DFT results

At the r²SCAN+rVV10 level, (Sr, Hf) co-substituted perovskite CaTiO3 (4 Sr on Ca sites and 4 Hf on Ti sites per 8 formula units) (single stress-free SQS cell, P1, axes a_pc ≤ b_pc ≤ c_pc) (remark: not checked against measurements; the perovskite cell's tilts and polarity may come from its cation order) shows a maximum deviation from 90° of the angles between lattice vectors of 0.1 deg.